Computed values

Task: estimate the LAK on r2SCAN+rVV10 geometries result for hexagonal 2H-WS2 (P63/mmc) with W sites 2% occupied by Ta (3.7×10²⁰ dopants/cm³) (layered crystal in bulk form, neutral dopant superlattice, r2SCAN+rVV10 cell parameters of the undoped host, SOC excluded) (remark: not checked against measurements).
Answer: root-mean-square matrix element for hole scattering by dopants, multiplied by the cell volume, at wavevector transfer 0.46 Å⁻¹ and 0.34 eV from the band edge 120 eV Å³

Task: estimate the TASK on r2SCAN+rVV10 geometries result for hexagonal 2H-WS2 (P63/mmc) with W sites 3.12% occupied by Nb (5.7×10²⁰ dopants/cm³) (layered crystal in bulk form, neutral dopant superlattice, r2SCAN+rVV10 cell parameters of the undoped host, SOC excluded) (remark: not checked against measurements).
Answer: root-mean-square matrix element for hole scattering by dopants, multiplied by the cell volume, at wavevector transfer 0.57 Å⁻¹ and 0.52 eV from the band edge 94 eV Å³

Task: estimate the TASK on r2SCAN geometries result for InAs (F-43m) with Be on 6.25% of the In sites (1.1×10²¹ cm⁻³) (periodic array of neutral dopants, at the undoped r2SCAN+rVV10 lattice, no spin-orbit coupling) (remark: not checked against measurements).
Answer: root-mean-square matrix element for hole scattering by dopants, multiplied by the cell volume, at wavevector transfer 0.73 Å⁻¹ and 0.26 eV from the band edge 6 eV Å³

Q: What does HSE06 on r2SCAN geometries give for In-site-doped InAs (F-43m) with 6.6×10²⁰ Be atoms per cm³ (3.7% of that sublattice) (neutral dopants in a periodic supercell, lattice constants fixed at the undoped r2SCAN+rVV10 values, without SOC) (remark: not checked against measurements)?
A: The root-mean-square matrix element for hole scattering by dopants, multiplied by the cell volume, at wavevector transfer 0.60 Å⁻¹ and 0.28 eV from the band edge is 5 eV Å³.

Q: What does LAK on r2SCAN+rVV10 geometries give for hexagonal 2H-MoSe2 (P63/mmc) with Mo sites 2% occupied by Nb (3.2×10²⁰ dopants/cm³) (layered crystal in bulk form, neutral dopant superlattice, r2SCAN+rVV10 cell parameters of the undoped host, SOC excluded) (remark: not checked against measurements)?
A: The root-mean-square matrix element for hole scattering by dopants, multiplied by the cell volume, at wavevector transfer 0.44 Å⁻¹ and 0.25 eV from the band edge is 110 eV Å³.

Q: What does HSE06 on r2SCAN geometries give for Si:B (Fd-3m, [B] = 3.9×10²⁰ cm⁻³, 0.781% of Si sites) (regularly spaced neutral dopants, constrained to the pristine r2SCAN cell, no SO coupling) (remark: not checked against measurements)?
A: The root-mean-square matrix element for hole scattering by dopants, multiplied by the cell volume, at wavevector transfer 0.50 Å⁻¹ and 0.23 eV from the band edge is 18 eV Å³.

Task: estimate the TASK on r2SCAN geometries result for Si:In (Fd-3m, [In] = 7.7×10²⁰ cm⁻³, 1.56% of Si sites) (regularly spaced neutral dopants, constrained to the pristine r2SCAN cell, no SO coupling) (remark: not checked against measurements).
Answer: root-mean-square matrix element for hole scattering by dopants, multiplied by the cell volume, at wavevector transfer 0.58 Å⁻¹ and 0.29 eV from the band edge 130 eV Å³

Task: estimate the LAK on r2SCAN+rVV10 geometries result for hexagonal 2H-MoSe2 (P63/mmc) with Se sites 1.56% occupied by As (5.0×10²⁰ dopants/cm³) (layered crystal in bulk form, neutral dopant superlattice, r2SCAN+rVV10 cell parameters of the undoped host, SOC excluded) (remark: not checked against measurements).
Answer: root-mean-square matrix element for hole scattering by dopants, multiplied by the cell volume, at wavevector transfer 0.95 Å⁻¹ and 0.30 eV from the band edge 3 eV Å³

Q: What does DFT (r2SCAN) give for hexagonal SiC (4H, P6₃mc) containing 3.8×10²⁰ Al atoms/cm³ in place of 0.781% of the Si atoms (r2SCAN cell dimensions of the dopant-free crystal, periodic neutral dopants, h site 4-fold coordinated by C, local point group 3m, spin-orbit effects excluded) (remark: not checked against measurements; another form is close in energy, and other methods may prefer it)?
A: The root-mean-square matrix element for hole scattering by dopants, multiplied by the cell volume, at wavevector transfer 0.31 Å⁻¹ and 0.06 eV from the band edge is 85 eV Å³.

Q: What does LAK on r2SCAN geometries give for crystalline InP (F-43m) containing 6.25 Mg_In impurities per hundred In sites (1.2×10²¹ cm⁻³) (neutral dopants in a periodic supercell, lattice constants fixed at the undoped r2SCAN+rVV10 values, without SOC) (remark: not checked against measurements)?
A: The root-mean-square matrix element for hole scattering by dopants, multiplied by the cell volume, at wavevector transfer 0.76 Å⁻¹ and 0.25 eV from the band edge is 24 eV Å³.

Task: estimate the DFT (r2SCAN) result for Ge:Ga (Fd-3m, [Ga] = 3.4×10²⁰ cm⁻³, 0.781% of Ge sites) (periodic neutral impurities, r2SCAN lattice of the undoped host, spin-orbit coupling neglected, conduction band minimum taken at the L point) (remark: not checked against measurements).
Answer: root-mean-square matrix element for hole scattering by dopants, multiplied by the cell volume, at wavevector transfer 0.48 Å⁻¹ and 0.28 eV from the band edge 50 eV Å³

Q: What does HSE06 on r2SCAN geometries give for SiGe (F-43m) with B on 3.7% of the Si sites (8.7×10²⁰ cm⁻³) (ordered alloy, periodic array of neutral dopants, at the undoped r2SCAN lattice, no spin-orbit coupling) (remark: not checked against measurements)?
A: The root-mean-square matrix element for hole scattering by dopants, multiplied by the cell volume, at wavevector transfer 0.65 Å⁻¹ and 0.43 eV from the band edge is 16 eV Å³.

Task: estimate the LAK on r2SCAN geometries result for Si-site-doped SiGe (F-43m) with 7.3×10²⁰ Tl atoms per cm³ (3.12% of that sublattice) (atomically ordered alloy, neutral dopants on a regular lattice, r2SCAN cell of the dopant-free crystal, SOC off) (remark: not checked against measurements).
Answer: root-mean-square matrix element for hole scattering by dopants, multiplied by the cell volume, at wavevector transfer 0.57 Å⁻¹ and 0.34 eV from the band edge 160 eV Å³

Task: estimate the LAK on r2SCAN geometries result for crystalline GaAs (F-43m) containing 6.25 Mg_Ga impurities per hundred Ga sites (1.4×10²¹ cm⁻³) (regularly spaced neutral dopants, constrained to the pristine r2SCAN cell, no SO coupling) (remark: not checked against measurements).
Answer: root-mean-square matrix element for hole scattering by dopants, multiplied by the cell volume, at wavevector transfer 0.78 Å⁻¹ and 0.29 eV from the band edge 51 eV Å³

Task: estimate the LAK on r2SCAN geometries result for the Fd-3m germanium host with gallium impurities at 3.12% occupancy of the Ge site (1.4×10²¹ cm⁻³) (periodic neutral impurities, r2SCAN lattice of the undoped host, spin-orbit coupling neglected, conduction band minimum taken at the L point) (remark: not checked against measurements).
Answer: root-mean-square matrix element for hole scattering by dopants, multiplied by the cell volume, at wavevector transfer 0.78 Å⁻¹ and 0.40 eV from the band edge 77 eV Å³

Q: What does DFT (r2SCAN) give for Si-site-doped SiGe (F-43m) with 7.3×10²⁰ Al atoms per cm³ (3.12% of that sublattice) (atomically ordered alloy, neutral dopants on a regular lattice, r2SCAN cell of the dopant-free crystal, SOC off) (remark: not checked against measurements)?
A: The root-mean-square matrix element for hole scattering by dopants, multiplied by the cell volume, at wavevector transfer 0.57 Å⁻¹ and 0.34 eV from the band edge is 64 eV Å³.

Task: estimate the LAK on r2SCAN+rVV10 geometries result for hexagonal 2H-MoS2 (P63/mmc) with Mo sites 2% occupied by Ta (3.7×10²⁰ dopants/cm³) (layered crystal in bulk form, neutral dopant superlattice, r2SCAN+rVV10 cell parameters of the undoped host, SOC excluded) (remark: not checked against measurements).
Answer: root-mean-square matrix element for hole scattering by dopants, multiplied by the cell volume, at wavevector transfer 0.46 Å⁻¹ and 0.31 eV from the band edge 110 eV Å³

Task: estimate the HSE06 on r2SCAN geometries result for Si3Ge (P-4m2) with Al on 4.17% of the Si sites (1.5×10²¹ cm⁻³) (ordered alloy, periodic array of neutral dopants, site beside 2 Si and 2 Ge, at the undoped r2SCAN lattice, site symmetry mm2, no spin-orbit coupling) (remark: not checked against measurements; another form is close in energy, and other methods may prefer it).
Answer: root-mean-square matrix element for hole scattering by dopants, multiplied by the cell volume, at wavevector transfer 0.81 Å⁻¹ and 0.34 eV from the band edge 100 eV Å³

Task: estimate the DFT (r2SCAN) result for Si (Fd-3m) with B on 0.463% of the Si sites (2.3×10²⁰ cm⁻³) (periodic array of neutral dopants, at the undoped r2SCAN lattice, no spin-orbit coupling) (remark: not checked against measurements).
Answer: root-mean-square matrix element for hole scattering by dopants, multiplied by the cell volume, at wavevector transfer 0.39 Å⁻¹ and 0.12 eV from the band edge 43 eV Å³

Task: estimate the LAK on r2SCAN geometries result for Si:Ga (Fd-3m, [Ga] = 7.7×10²⁰ cm⁻³, 1.56% of Si sites) (regularly spaced neutral dopants, constrained to the pristine r2SCAN cell, no SO coupling) (remark: not checked against measurements).
Answer: root-mean-square matrix element for hole scattering by dopants, multiplied by the cell volume, at wavevector transfer 0.58 Å⁻¹ and 0.29 eV from the band edge 81 eV Å³

Q: What does HSE06 on r2SCAN geometries give for crystalline GaAs (F-43m) containing 6.25 Be_Ga impurities per hundred Ga sites (1.4×10²¹ cm⁻³) (regularly spaced neutral dopants, constrained to the pristine r2SCAN cell, no SO coupling) (remark: not checked against measurements)?
A: The root-mean-square matrix element for hole scattering by dopants, multiplied by the cell volume, at wavevector transfer 0.78 Å⁻¹ and 0.29 eV from the band edge is 13 eV Å³.

Q: What does LAK on r2SCAN geometries give for In-site-doped InAs (F-43m) with 2.8×10²⁰ Cd atoms per cm³ (1.56% of that sublattice) (neutral dopants in a periodic supercell, lattice constants fixed at the undoped r2SCAN+rVV10 values, without SOC) (remark: not checked against measurements)?
A: The root-mean-square matrix element for hole scattering by dopants, multiplied by the cell volume, at wavevector transfer 0.45 Å⁻¹ and 0.17 eV from the band edge is 52 eV Å³.

Task: estimate the DFT (r2SCAN) result for Ge-site-doped SiGe (F-43m) with 2.2×10²⁰ Ga atoms per cm³ (0.926% of that sublattice) (atomically ordered alloy, neutral dopants on a regular lattice, r2SCAN cell of the dopant-free crystal, SOC off) (remark: not checked against measurements).
Answer: root-mean-square matrix element for hole scattering by dopants, multiplied by the cell volume, at wavevector transfer 0.38 Å⁻¹ and 0.14 eV from the band edge 86 eV Å³

Task: estimate the DFT (r2SCAN) result for In-site-doped InAs (F-43m) with 2.8×10²⁰ Zn atoms per cm³ (1.56% of that sublattice) (neutral dopants in a periodic supercell, lattice constants fixed at the undoped r2SCAN+rVV10 values, without SOC) (remark: not checked against measurements).
Answer: root-mean-square matrix element for hole scattering by dopants, multiplied by the cell volume, at wavevector transfer 0.45 Å⁻¹ and 0.17 eV from the band edge 36 eV Å³